## 3C-SiC (F-43m) containing 3.0×10²¹ cm⁻³ of substitutional Sn_C (6.25% of the C sublattice), periodic dopants in charge state q = 0, undoped lattice parameters from r2SCAN, w/o SOC
HSE06 on r2SCAN geometries results
remark: not checked against measurements; the conduction band edge is ill-defined
doping-induced shift of the lowest level of the split conduction band edge: -0.685 eV
spectral weight of the lowest CBM-derived level: 29 %
energy of the second-lowest split conduction-band-edge level in the doped crystal relative to the undoped edge: 0.174 eV
unfolding weight of the second CBM sublevel in order of increasing energy: 64 %

## heavily doped β-Ga₂O₃ (C2/m) in which Sb occupies 1.67% of the Ga positions (N_Sb = 6.3×10²⁰ cm⁻³), neutral dopant in a periodic supercell, site coordinated by 6 O, undoped r2SCAN lattice parameters, C_s site symmetry, without SOC
TASK on r2SCAN geometries results
remark: not checked against measurements; another form is close in energy, and other methods may prefer it; the conduction band edge is ill-defined
doping-induced shift of the lowest level of the split conduction band edge: -1.535 eV
spectral weight of the lowest CBM-derived level: 17 %
energy of the second-lowest split conduction-band-edge level in the doped crystal relative to the undoped edge: 0.207 eV
unfolding weight of the second CBM sublevel in order of increasing energy: 82 %

## 2H-MoS2 (P63/mmc) with Re on 12.5% of the Mo sites (2.3×10²¹ cm⁻³), bulk layered crystal, periodic array of neutral dopants, at the undoped r2SCAN+rVV10 lattice, no spin-orbit coupling
LAK on r2SCAN+rVV10 geometries results
remark: not checked against measurements
change in energy on doping of the lowest component of the split majority-spin conduction band edge: -0.233 eV
spectral weight of the lowest level arising from conduction-band-edge splitting in the majority-spin channel: 42 %
doping-induced shift of the second-lowest majority-spin CBM sublevel: -0.083 eV
spectral weight of the second-lowest level into which the conduction band edge splits (majority spin): 49 %

## P-substituted 4H-SiC (P63mc, 2.08% of Si atoms replaced, dopant density 1.0×10²¹ cm⁻³), periodic supercell, dopant charge state q = 0, k site next to 4 C, undoped r2SCAN cell parameters, site point group 3m, SOC not included
HSE06 on r2SCAN geometries results
remark: not checked against measurements; another form is close in energy, and other methods may prefer it
doping-induced shift of the lowest level of the split conduction band edge: -0.106 eV
spectral weight of the lowest CBM-derived level: 33 %
energy of the second-lowest split conduction-band-edge level in the doped crystal relative to the undoped edge: -0.049 eV
unfolding weight of the second CBM sublevel in order of increasing energy: 62 %

## N-substituted 4H-SiC (P63mc, 2.08% of Si atoms replaced, dopant density 1.0×10²¹ cm⁻³), neutral dopant in a periodic supercell, hexagonal site with 4 C neighbors, undoped r2SCAN lattice parameters, 3m site symmetry, without SOC
LAK on r2SCAN geometries results
remark: not checked against measurements; another form is close in energy, and other methods may prefer it
change in energy on doping of the lowest component of the split majority-spin conduction band edge: -0.133 eV
spectral weight of the lowest level arising from conduction-band-edge splitting in the majority-spin channel: 20 %
doping-induced shift of the second-lowest majority-spin CBM sublevel: 0.082 eV
spectral weight of the second-lowest level into which the conduction band edge splits (majority spin): 65 %
shift on doping of the third-lowest level into which the conduction band edge splits (majority spin): 0.127 eV
spectral weight of the third-lowest level into which the conduction band edge splits (majority spin): 10 %

## GaAs (F-43m) with S replacing 3.12% of the As atoms (6.9×10²⁰ cm⁻³), periodic dopants in charge state q = 0, undoped lattice parameters from r2SCAN, w/o SOC
HSE06 on r2SCAN geometries results
remark: not checked against measurements
doping-induced shift of the lowest level of the split conduction band edge: -0.190 eV
spectral weight of the lowest CBM-derived level: 83 %
energy of the second-lowest split conduction-band-edge level in the doped crystal relative to the undoped edge: 0.227 eV
unfolding weight of the second CBM sublevel in order of increasing energy: 15 %

## c-Ge (Fd-3m) at a substitutional Te doping level of 2.0×10²⁰ cm⁻³ (atomic fraction 0.463%), periodically repeated neutral dopants, lattice constants fixed at the undoped r2SCAN values, no SOC, L-point conduction band edge
r2SCAN results
remark: not checked against measurements; its carriers are neither clearly free nor bound
change in energy on doping of the lowest component of the split majority-spin conduction band edge: -0.171 eV
spectral weight of the lowest level arising from conduction-band-edge splitting in the majority-spin channel: 20 %
doping-induced shift of the second-lowest majority-spin CBM sublevel: -0.022 eV
spectral weight of the second-lowest level into which the conduction band edge splits (majority spin): 75 %

## cubic diamond (Fd-3m) with 0.781% substitution of C by N (dopant density 1.4×10²¹ cm⁻³), periodic impurity array (q = 0), undoped r2SCAN latt. params., site sym. 3m, w/o SOC
TASK on r2SCAN geometries results
remark: not checked against measurements
energy shift of the lowest minority-spin split CBM level relative to the undoped host: -0.309 eV
spectral weight of the lowest level of the split conduction band edge (minority spin): 32 %
shift due to doping of the second-lowest minority-spin level arising from the splitting of the conduction band minimum (CBM): -0.040 eV
CBM spectral weight in the second lowest of its split levels (minority spin): 48 %
shift on doping of the third-lowest level into which the conduction band edge splits (minority spin): 0.431 eV
spectral weight of the third-lowest level into which the conduction band edge splits (minority spin): 16 %

## 2H-MoSe2 (P63/mmc) with N on 6.25% of the Se sites (2.0×10²¹ cm⁻³), bulk layered crystal, periodic array of neutral dopants, at the undoped r2SCAN+rVV10 lattice, no spin-orbit coupling
LAK on r2SCAN+rVV10 geometries results
remark: not checked against measurements; its carriers are neither clearly free nor bound
doping-induced shift of the lowest level of the split conduction band edge: 0.087 eV
spectral weight of the lowest CBM-derived level: 46 %
energy of the second-lowest split conduction-band-edge level in the doped crystal relative to the undoped edge: 0.217 eV
unfolding weight of the second CBM sublevel in order of increasing energy: 17 %
change in energy on doping of the third-lowest component of the split conduction band edge: 0.340 eV
spectral weight of the third-lowest level into which the conduction band edge splits: 14 %

## P-substituted 4H-SiC (P63mc, 2.08% of C atoms replaced, dopant density 1.0×10²¹ cm⁻³), neutral dopant in a periodic supercell, hexagonal site with 4 Si neighbors, undoped r2SCAN lattice parameters, 3m site symmetry, without SOC
LAK on r2SCAN geometries results
remark: not checked against measurements; another form is close in energy, and other methods may prefer it
doping-induced shift of the lowest level of the split conduction band edge: -0.332 eV
spectral weight of the lowest CBM-derived level: 27 %
energy of the second-lowest split conduction-band-edge level in the doped crystal relative to the undoped edge: -0.046 eV
unfolding weight of the second CBM sublevel in order of increasing energy: 72 %

## 4H-SiC (P63mc) with Te on 6.25% of the Si sites (3.0×10²¹ cm⁻³), periodic array of neutral dopants, site beside 4 C (quasi-cubic), at the undoped r2SCAN lattice, site symmetry m, no spin-orbit coupling
HSE06 on r2SCAN geometries results
remark: not checked against measurements; its carriers are neither clearly free nor bound; the conduction band edge is ill-defined
change in energy on doping of the lowest component of the split majority-spin conduction band edge: -1.995 eV
spectral weight of the lowest level arising from conduction-band-edge splitting in the majority-spin channel: 14 %
doping-induced shift of the second-lowest majority-spin CBM sublevel: -0.207 eV
spectral weight of the second-lowest level into which the conduction band edge splits (majority spin): 32 %
shift on doping of the third-lowest level into which the conduction band edge splits (majority spin): -0.082 eV
spectral weight of the third-lowest level into which the conduction band edge splits (majority spin): 17 %

## 2H-WS2 (P63/mmc) with Cl on 6.25% of the S sites (2.3×10²¹ cm⁻³), bulk layered crystal, periodic array of neutral dopants, at the undoped r2SCAN+rVV10 lattice, no spin-orbit coupling
LAK on r2SCAN+rVV10 geometries results
remark: not checked against measurements; dopant states pin the Fermi level, so the carrier count is an estimate
change in energy on doping of the lowest component of the split majority-spin conduction band edge: -0.591 eV
spectral weight of the lowest level arising from conduction-band-edge splitting in the majority-spin channel: 18 %
doping-induced shift of the second-lowest majority-spin CBM sublevel: -0.238 eV
spectral weight of the second-lowest level into which the conduction band edge splits (majority spin): 32 %
shift on doping of the third-lowest level into which the conduction band edge splits (majority spin): -0.149 eV
spectral weight of the third-lowest level into which the conduction band edge splits (majority spin): 26 %

## Sn-substituted 4H-SiC (P63mc, 2.08% of C atoms replaced, dopant density 1.0×10²¹ cm⁻³), neutral dopant in a periodic supercell, hexagonal site with 4 Si neighbors, undoped r2SCAN lattice parameters, 3m site symmetry, without SOC
LAK on r2SCAN geometries results
remark: not checked against measurements; another form is close in energy, and other methods may prefer it
doping-induced shift of the lowest level of the split conduction band edge: -0.319 eV
spectral weight of the lowest CBM-derived level: 26 %
energy of the second-lowest split conduction-band-edge level in the doped crystal relative to the undoped edge: 0.039 eV
unfolding weight of the second CBM sublevel in order of increasing energy: 65 %

## 3C-SiC (space group F-43m) with 1.56% of the C atoms replaced by N (7.6×10²⁰ cm⁻³), periodic dopants in charge state q = 0, undoped lattice parameters from r2SCAN, w/o SOC
HSE06 on r2SCAN geometries results
remark: not checked against measurements
doping-induced shift of the lowest level of the split conduction band edge: -0.150 eV
spectral weight of the lowest CBM-derived level: 33 %
energy of the second-lowest split conduction-band-edge level in the doped crystal relative to the undoped edge: -0.026 eV
unfolding weight of the second CBM sublevel in order of increasing energy: 67 %

## 3C-SiC (F-43m) containing 3.0×10²¹ cm⁻³ of substitutional Te_C (6.25% of the C sublattice), periodic dopants in charge state q = 0, undoped lattice parameters from r2SCAN, w/o SOC
r2SCAN results
remark: not checked against measurements
doping-induced shift of the lowest level of the split conduction band edge: -1.521 eV
spectral weight of the lowest CBM-derived level: 31 %
energy of the second-lowest split conduction-band-edge level in the doped crystal relative to the undoped edge: 0.131 eV
unfolding weight of the second CBM sublevel in order of increasing energy: 66 %

## Fd-3m germanium host with phosphorus impurities at 3.12% occupancy of the Ge site (1.4×10²¹ cm⁻³), periodically repeated neutral dopants, lattice constants fixed at the undoped r2SCAN values, no SOC, L-point conduction band edge
LAK on r2SCAN geometries results
remark: not checked against measurements
doping-induced shift of the lowest level of the split conduction band edge: -0.371 eV
spectral weight of the lowest CBM-derived level: 23 %
energy of the second-lowest split conduction-band-edge level in the doped crystal relative to the undoped edge: -0.105 eV
unfolding weight of the second CBM sublevel in order of increasing energy: 72 %

## 2H-MoSe₂ (P63/mmc) containing 2.0×10²¹ cm⁻³ substitutional Ta_Mo defects (12.5% of Mo sites), layered crystal in bulk form, neutral dopant superlattice, r2SCAN+rVV10 cell parameters of the undoped host, SOC excluded
r2SCAN on r2SCAN+rVV10 geometries results
remark: not checked against measurements
doping-induced shift of the lowest level of the split conduction band edge: 0.075 eV
spectral weight of the lowest CBM-derived level: 77 %
energy of the second-lowest split conduction-band-edge level in the doped crystal relative to the undoped edge: 0.202 eV
unfolding weight of the second CBM sublevel in order of increasing energy: 14 %

## Ga-substituted 4H-SiC (P63mc, 6.25% of Si atoms replaced, dopant density 3.0×10²¹ cm⁻³), neutral dopant in a periodic supercell, hexagonal site with 4 C neighbors, undoped r2SCAN lattice parameters, 3m site symmetry, without SOC
LAK on r2SCAN geometries results
remark: not checked against measurements; another form is close in energy, and other methods may prefer it; its carriers are neither clearly free nor bound
doping-induced shift of the lowest level of the split conduction band edge: 0.042 eV
spectral weight of the lowest CBM-derived level: 24 %
energy of the second-lowest split conduction-band-edge level in the doped crystal relative to the undoped edge: 0.125 eV
unfolding weight of the second CBM sublevel in order of increasing energy: 41 %
change in energy on doping of the third-lowest component of the split conduction band edge: 0.391 eV
spectral weight of the third-lowest level into which the conduction band edge splits: 23 %

## SiGe (F-43m) with N replacing 1.56% of the Ge atoms (3.7×10²⁰ cm⁻³), non-SOC calculation, atomically ordered alloy, regular array of charge-neutral dopants, local symmetry 3m, undoped lattice constants from r2SCAN
TASK on r2SCAN geometries results
remark: not checked against measurements; the conduction band edge is ill-defined
energy shift of the lowest minority-spin split CBM level relative to the undoped host: -0.181 eV
spectral weight of the lowest level of the split conduction band edge (minority spin): 31 %
shift due to doping of the second-lowest minority-spin level arising from the splitting of the conduction band minimum (CBM): 0.059 eV
CBM spectral weight in the second lowest of its split levels (minority spin): 40 %
shift on doping of the third-lowest level into which the conduction band edge splits (minority spin): 0.141 eV
spectral weight of the third-lowest level into which the conduction band edge splits (minority spin): 26 %

## 2H-MoTe₂ (P63/mmc) containing 1.6×10²¹ cm⁻³ substitutional P_Te defects (6.25% of Te sites), layered crystal in bulk form, neutral dopant superlattice, r2SCAN+rVV10 cell parameters of the undoped host, SOC excluded
LAK on r2SCAN+rVV10 geometries results
remark: not checked against measurements; its carriers are neither clearly free nor bound
doping-induced shift of the lowest level of the split conduction band edge: 0.050 eV
spectral weight of the lowest CBM-derived level: 62 %
energy of the second-lowest split conduction-band-edge level in the doped crystal relative to the undoped edge: 0.162 eV
unfolding weight of the second CBM sublevel in order of increasing energy: 25 %

## SiGe (F-43m) with N replacing 0.926% of the Si atoms (2.2×10²⁰ cm⁻³), chemically ordered alloy, periodic neutral impurities, r2SCAN lattice of the undoped host, spin-orbit coupling neglected
TASK on r2SCAN geometries results
remark: not checked against measurements
energy shift of the lowest minority-spin split CBM level relative to the undoped host: -0.003 eV
spectral weight of the lowest level of the split conduction band edge (minority spin): 49 %
shift due to doping of the second-lowest minority-spin level arising from the splitting of the conduction band minimum (CBM): 0.043 eV
CBM spectral weight in the second lowest of its split levels (minority spin): 45 %

## 2H-WSe₂ (P63/mmc) containing 2.0×10²¹ cm⁻³ substitutional Ta_W defects (12.5% of W sites), layered crystal in bulk form, neutral dopant superlattice, r2SCAN+rVV10 cell parameters of the undoped host, SOC excluded
HSE06 on r2SCAN+rVV10 geometries results
remark: not checked against measurements
energy shift of the lowest minority-spin split CBM level relative to the undoped host: 0.090 eV
spectral weight of the lowest level of the split conduction band edge (minority spin): 79 %
shift due to doping of the second-lowest minority-spin level arising from the splitting of the conduction band minimum (CBM): 0.212 eV
CBM spectral weight in the second lowest of its split levels (minority spin): 15 %

## 2H-WS₂ (P63/mmc) substitutionally doped with nitrogen to 5.7×10²⁰ cm⁻³ (1.56% of the sulfur sites), layered crystal in bulk form, neutral dopant superlattice, r2SCAN+rVV10 cell parameters of the undoped host, SOC excluded
LAK on r2SCAN+rVV10 geometries results
remark: not checked against measurements
doping-induced shift of the lowest level of the split conduction band edge: 0.032 eV
spectral weight of the lowest CBM-derived level: 73 %
energy of the second-lowest split conduction-band-edge level in the doped crystal relative to the undoped edge: 0.097 eV
unfolding weight of the second CBM sublevel in order of increasing energy: 22 %

## InGaZnO4 (R3m) with Nb on 25% of the In sites (3.1×10²¹ cm⁻³), crystal with Ga and Zn in separate layers, periodic array of neutral dopants, at the undoped r2SCAN lattice, site symmetry 3m, no spin-orbit coupling
TASK on r2SCAN geometries results
remark: not checked against measurements; another form is close in energy, and other methods may prefer it; dopant states pin the Fermi level, so the carrier count is an estimate
change in energy on doping of the lowest component of the split majority-spin conduction band edge: 0.068 eV
spectral weight of the lowest level arising from conduction-band-edge splitting in the majority-spin channel: 79 %
doping-induced shift of the second-lowest majority-spin CBM sublevel: 0.586 eV
spectral weight of the second-lowest level into which the conduction band edge splits (majority spin): 16 %